Compound	Space group	System	Theory	Remark	Result
amorphous oxide with a metal composition of In:Ga:Zn = 1:1:2	-	In atom (bonded to 4 O and 1 H; to 5 O without the defect; 1.82 Å from the defect) at an O vacancy holding one H (charge +1; as H on metal; the missing O was bonded to 3 In and 1 Zn; nearest metals Zn at 1.9 Å, In at 2.2 Å, In at 2.3 Å, In at 2.7 Å and Zn at 3.6 Å)	LAK on r2SCAN geometries	such values missed their lab check, which had only other elements; a learned potential made the glass; includes a lasting rearrangement of the glass	indium-115 quadrupolar coupling C_Q 296 MHz
gaseous Rh(C2H4)⁺	-	triplet, cation of: (ethylene)rhodium	r2SCAN-D4//ωB97X-D3(BJ)	the singlet is spin-contaminated, so the true gap is probably about twice this	S–T gap E_singlet − E_triplet (without ZPVE) 0.37 eV
non-crystalline SiO₂ with 4.1 surface OH groups per square nanometer	-	reaction O-H* + SiMe2(nOct)(NMe2) → O-SiMe2(nOct)* + HNMe2 (SiMe2(nOct)(NMe2) = (dimethylamino)dimethyl(octyl)silane), cell footprint 2.90 nm², gas pressure set to 10 Pa	transition-state theory on r2SCAN+rVV10	this method missed its lab check on sticking probabilities; a lower path may exist; no saddle was found; one patch of a glass that a learned potential made; the slab has a lower form	log10 of the reactive sticking coefficient at 250 °C -3.3
displacement of H₂O from neutral [RuF₄(H₂O)₂] by F⁻ in water to give the [RuF₅(H₂O)]⁻ anion	-	-	r2SCAN-D4/SMD//B3LYP-D4 with 12 explicit outer waters	the same calculation in ωB97M-V/SMD missed its lab check; the method's mean absolute error on like measurements is 1.9 log units	base-10 logarithm of the binding constant K at 25 °C -0.3
a free-standing (100) film of 6 cation layers cut from antipolar orthorhombic (Pbca) HfO2	-	indexed on a 10.0 × 5.2 × 5.0 Å cell, with 1 HCl taken up on each face per 26 Å² cell	r2SCAN+rVV10	not checked against measurements	percent change in the distance between cation planes 1 and 2 with respect to the bulk (counting inward from each surface and averaging the two) -0.4 %; percent change in the distance between cation planes 2 and 3 with respect to the bulk (counting inward from each surface and averaging the two) 0.0 %; percent change in the distance between cation planes 3 and 4 with respect to the bulk (counting inward from each surface and averaging the two) -0.1 %
zinc-blende AlP	F-43m	B on P's site, charge -2, no free-carrier scattering	PBEsol (partly with r2SCAN force constants) + T-matrix and Boltzmann transport	the same calculation in r2SCAN missed its lab check on dopants that give free carriers; the defect's scattering is probably a little low	lattice thermal conductivity (LTC) with 1 × 10^17 defects/cm^3 at room temperature 82.6 W/m·K; lattice component of the thermal conductivity at room temperature with 1 × 10¹⁸ defects per cm³ 82.4 W/m·K; κL at room temperature with 1 × 10¹⁹ defects/cm³ 80.3 W/m·K; phonon thermal conductivity at room temperature and a defect density of 1 × 10²⁰ cm⁻³ 67.0 W/m·K; lattice thermal conductivity at room temperature for a defect concentration of 1 × 10²¹ cm⁻³ 36.6 W/m·K
m-ZrO₂(-111) hydroxylated with 4.5 bridging OH nm⁻²	-	reaction O-H* + Ru(tmm)(CO)3 → O-Ru(CO)3(tmm·H)* (Ru(tmm)(CO)3 = tricarbonyl(trimethylenemethane)ruthenium) at a full inhibitor layer of acetylacetone (enol) (bound by Hacac + OH* → C5H7O2* + H2O; 3.0 per nm²), less one molecule per cell,, in-plane cell area 1.33 nm²	HSE06-D3(BJ)//r2SCAN+rVV10	not checked against measurements; the reference layer relaxed to a lower form	ΔETS (vs. separated reactants) 1.06 eV; activation energy from the adsorbed state 1.73 eV; shift of the transition-state energy by the inhibitor, inhibited less uninhibited surface, each at its best site 0.88 eV; E(adsorbed products) − E(separated reactants) 0.29 eV
O-deficient site (V_O) with 2 F added, close to the a-Al₂O₃/a-InGaZnO₄ interface	-	a-InGaZnO₄ side of interface 2, d = 0.7 Å	DFT-HSE06	one site in one model; shallow levels aren't counted	energetically favored charge state with the Fermi level at the top of the valence band of amorphous InGaZnO₄ 2 e; charge state of lowest formation energy at the conduction band minimum of amorphous InGaZnO₄ 0.00 e
Sr-doped monoclinic HfO₂ (P21/c) with Sr on 3.12% of cation sites and charge-compensating vacancies on 1.56% of O sites	-	film constrained in plane to the (001) net of the polar phase, biaxially strained by -1%, own lowest-energy orientation, alloy modeled by one Hf₃₁SrO₆₃ SQS	DFT-PBEsol	not checked against measurements	shortest axis of the pseudocubic unit cell 4.973 Å; bpc (apc ≤ bpc ≤ cpc) 5.188 Å; largest of the three pseudocubic cell lengths 5.315 Å
AlBrI₂ adsorbed on the (110) facet of Al₃Ti with Al as the terminating layer	-	-	detailed balance with unit sticking on RPBE//rev-vdW-DF2	the same calculation in rev-vdW-DF2 missed its lab check on binding energies	base-10 logarithm of the desorption rate constant in s⁻¹ at 200 °C 4.0; base-10 logarithm of the desorption rate constant in s⁻¹ at 300 °C 6.3; base-10 logarithm of the desorption rate constant in s⁻¹ at 400 °C 7.9
an O vacancy near the interface of amorphous SiO2 on amorphous InGaZnO4 (model 2)	-	3.4 Å into the amorphous InGaZnO4 from interface 2	DFT-HSE06	one site in one model; a metastable level; the glass itself may hold the carrier; includes a wider rearrangement of the stack; a lower structure may be missing; this method missed its lab check	Fermi level above the amorphous InGaZnO₄ VBM at which charge states +2 and +1 have equal formation energy 2.45 eV
Al(Me-amd)(CH3)2 adsorbed on Al-terminated RuAl(100)	-	Me-amd: N,N'-dimethylacetamidinate	detailed balance with unit sticking on r2SCAN+rVV10//rev-vdW-DF2	the same calculation in rev-vdW-DF2 missed its lab check on binding energies	base-10 logarithm of the desorption rate constant in s⁻¹ at 200 °C 2.8; base-10 logarithm of the desorption rate constant in s⁻¹ at 300 °C 6.3; base-10 logarithm of the desorption rate constant in s⁻¹ at 400 °C 8.7
Ge	Fd-3m	Lomer edge dislocation, Burgers vector 1/2⟨110⟩, line along ⟨110⟩, glide plane (001), core structure: 5/7 ring, dipole array with cores 20 Å apart	HSE06 on r2SCAN geometries	this method missed its lab check; the cell has little or no gap, so it may not be converged; an electronic state is unsure; the crystal between the cell's cores is strongly sheared	highest occupied electronic state referenced to the bulk valence band edge (bulk Eg = 0.77 eV) 0.05 eV; lowest unoccupied level relative to the bulk VBM (bulk band gap 0.77 eV) 0.14 eV
am-InGaZnO₄	-	In atom (bonded to 5 O; 3.05 Å from the defect) at an O vacancy holding two H (charge 0; as two H on metals; the missing O was bonded to 2 Ga and 1 Zn; nearest metals Ga at 1.9 Å, Zn at 2.1 Å, Ga at 2.5 Å, Ga at 3.1 Å and Zn at 3.4 Å)	HSE06 on r2SCAN geometries	such values missed their lab check, which had only other elements; a learned potential made the glass	indium-115 quadrupolar coupling C_Q 141 MHz
amorphous oxide with a metal composition of In:Ga:Zn = 4:1:1	-	O atom (of a hydroxyl; neighbours In at 2.22 Å (which has 6 O), In at 2.28 Å (5 O), In at 2.30 Å (5 O); H at 1.007 Å; 1.01 Å from the defect) at interstitial H (charge +1; as a hydroxyl; nearest metals In at 2.7 Å, Ga at 2.7 Å, In at 2.7 Å, In at 2.8 Å and In at 2.9 Å)	r2SCAN ΔSCF	a learned potential made the glass; without the cell's charged background, about 0.2 eV higher per unit of positive charge	oxygen 1s core-level binding energy minus its mean value in the film without defects 1.84 eV
the gas-phase dissociative electron attachment e⁻ + SnHBr2 → SnHBr + Br⁻	-	-	PBE0-D3(BJ)//ωB97X-D3(BJ)	not checked against measurements	thermodynamic threshold energy at 0 K -1.22 eV
aqueous equilibrium [RuF5(H2O)]²⁻ ⇌ [RuF5(OH)]³⁻ + H⁺	-	-	ωB97M-V/C-PCM//B3LYP-D4 with no outer waters and a literature proton hydration energy	the same calculation in ωB97M-V/SMD missed its lab check	acidity constant pK_a at 25 °C 15.8
Si(110) with adsorbed H covering the rest of the surface	-	band of the Si-Cl stretch of Cl bonded to Si (one mode per cell) at the reacting site after the step SiH2Cl2(g) → SiH2Cl* + Cl* (at two bonded surface atoms (bare Ge and bare Ge)), 1.3 nm² per periodic cell	r2SCAN+rVV10	the product may have lower forms	harmonic wavenumber 535 1/cm; harmonic wavenumber with deuterium substituted for hydrogen 525 1/cm
amorphous In-Ga-Zn oxide (In:Ga:Zn = 5:1:3)	-	In atom (bonded to 4 O; to 5 O without the defect; 1.93 Å from the defect) at an O vacancy (charge 0; the missing O was bonded to 3 In and 1 Zn; nearest metals In at 1.7 Å, In at 1.9 Å, Zn at 2.2 Å, In at 2.7 Å and In at 3.5 Å)	HSE06 on r2SCAN geometries	such values missed their lab check, which had only other elements; a learned potential made the glass	indium-115 quadrupolar coupling C_Q 224 MHz
MnP-type NiSi (011) twin boundary with B in place of Si	-	solute coverage 1.51 atoms/nm²	DFT-PBEsol	not checked against measurements	segregation energy at the most favorable site relative to the corresponding bulk NiSi site, negative if segregating -0.20 eV
the aqueous cleavage of the Zr-O bond of Zr(OH)3-OZr(OH)3 (a cluster model of ZrO2) by HF with H3O⁺	-	3 further explicit waters, etchant at 1 mol/L, its parts already together, a path on which the metal first binds the new group	ωB97M-V/SMD//B3LYP-D4	this method missed its lab check; includes the metal's uptake of water; the metal may hold too few waters; forms with a further bridge, which can be much lower, were left out	Gibbs free energy of the reactant complex relative to the separated reactants at 25 °C -133.3 kJ mol⁻¹; ΔG_TS1 relative to the sum of the isolated reactants (Zr–F bond making, T = 25 °C) -98.9 kJ mol⁻¹; intermediate free energy referenced to the free reactants (bond not yet broken, entering group other than water bonded to the metal, 25 °C) -182.1 kJ mol⁻¹; G_rel(TS2) at 25 °C (Zr–O bond rupture, isolated reactants = 0) -132.2 kJ mol⁻¹; product-complex free energy at 25 °C, referenced to the free reactants -138.7 kJ mol⁻¹
orthorhombic LaNiSn₂	#63	r2SCAN-optimized geometry with lattice parameters a < c < b	DFT-r2SCAN	-	a-axis ρ₀λ figure of merit in the constant-mean-free-path approximation 16.6 ×10⁻¹⁶ Ω m²; (ρ₀λ)_b, constant mean free path 24.2 ×10⁻¹⁶ Ω m²; product of bulk resistivity and electron mean free path for current along c, with constant mean free path 15.5 ×10⁻¹⁶ Ω m²; resistivity scaling figure of merit ρλ (constant-λ approximation, from orientation-averaged σ) 18.1 ×10⁻¹⁶ Ω m²
free pair of neutral rubidium and xenon atoms	-	lowest-energy electronic solution found, vs. two non-interacting atoms	scalar-relativistic LDA	not checked against measurements	pair potential V(r) at r = 2.2 Å 5.844 eV; pair potential V(r) at r = 2.4 Å 3.055 eV; pair potential V(r) at r = 2.6 Å 1.548 eV; pair potential V(r) at r = 2.8 Å 0.751 eV; pair potential V(r) at r = 3 Å 0.340 eV; pair potential V(r) at r = 3.25 Å 0.102 eV
decomposition of chemisorbed or physisorbed HN(CH₃)₂ to surface-bound N(CH₃)₂ and H on Al/Ir-terminated IrAl(110)	-	-	r2SCAN+rVV10//rev-vdW-DF2	not checked against measurements	ΔE of reaction with adsorbates at infinite separation -0.05 eV
Ru(CO)₃ adsorbed on Ru(0001) with an O precoverage of 7.9 nm⁻²	-	slab cell with a surface area of 1.02 nm²	r2SCAN+rVV10//rev-vdW-DF2	the same calculation in rev-vdW-DF2 missed its lab check on clean surfaces	formation energy w.r.t. Ru(s) + CH₄(g) + H₂O(g) + H₂(g) 5.67 eV; change in adsorption energy relative to the clean surface (positive = weaker binding) 1.61 eV
OH-terminated a-WO₃ (4.1 OH/nm²) as a model for tungsten native oxide	-	reaction O-H* + Hf(NMe2)4 → O-Hf(NMe2)3* + HNMe2 (Hf(NMe2)4 = tetrakis(dimethylamido)hafnium) at a full inhibitor layer of acetic acid (bound by AcOH + OH* → C2H3O2* + H2O; 3.4 per nm²), cell footprint 1.46 nm², gas pressure set to 10 Pa	transition-state theory on rev-vdW-DF2//r2SCAN+rVV10	not checked against measurements; from a constrained structure, not a true saddle; may be too low, as electrons probably enter the slab's coarsely sampled conduction band; one patch of a glass that a learned potential made; the true top may be higher; with estimated vibrations	log10(r_net / s⁻¹) per site at 150 °C, competing reactions neglected 0.0; log10(r_net / s⁻¹) per site at 250 °C, competing reactions neglected -1.0; log10(r_net / s⁻¹) per site at 350 °C, competing reactions neglected -1.7
CsCl-type PdBe	-	relaxed using the r2SCAN functional	PBEsol + Boltzmann transport with a constant mean free path	the same calculation in r2SCAN missed its lab check; the lattice has imaginary phonons at 295 K in one or more functionals; the mean Hall coefficient's sign depends on the scattering that is assumed	ordinary RH at 295 K (low-field limit, negative if electron-like) -0.767 ×10⁻¹⁰ m³/C
C–O cleavage step CO(a) → C(a) + O(a) on the Mo(110) facet precovered by CO at a surface density of 12.5 per nm²	-	slab cell with a surface area of 1.12 nm²	r2SCAN+rVV10//rev-vdW-DF2	not checked against measurements	ΔE of reaction with adsorbates at infinite separation -1.08 eV
N(CH₃)₃ adsorbed on Rh(111)	-	slab cell with a surface area of 1.01 nm²	RPBE//rev-vdW-DF2	at best metastable in rev-vdW-DF2	mean adsorption energy (per adsorbate, negative for favorable adsorption) at a surface density of 4.0 nm⁻² 0.83 eV
gaseous W(C6H6)(CO)3	-	-	PBE0-D3(BJ)	-	μ 6.10 D; E_HOMO -6.12 eV; theoretical HOMO-LUMO separation 4.60 eV; zero-point vibrational energy 336.1 kJ mol⁻¹; standard molar entropy at 298 K 453 J/(mol K); harmonic frequency of the strongest IR band 2025 1/cm
P at the Mo(110)/α-Al₂O₃(0001) coincidence interface with Al-terminated α-Al₂O₃	-	site of lowest segregation energy, one solute atom per 0.77 nm², near-coincidence match of 11:4 surface cells, in-plane rotation 7.1°, misfit accommodated by straining Al₂O₃ 2.4% and -3.9%	DFT-r2SCAN	an idealized interface, with no sites tried inside the Al2O3	minimum P-O distance from the solute 1.65 Å; q_Bader of the P solute -0.05 e; Voronoi volume VV of solute P 13.2 Å^3
O-site Cl in amorphous In-Ga mixed oxide ([In]:[Ga] = 1:1)	-	-	DFT-HSE06	a learned potential made the glass; not checked against measurements	O vacancy filling energy standard deviation across sites (½Cl₂ as the source, initial charge +2, final charge +1, Fermi energy at the CBM) 0.70 eV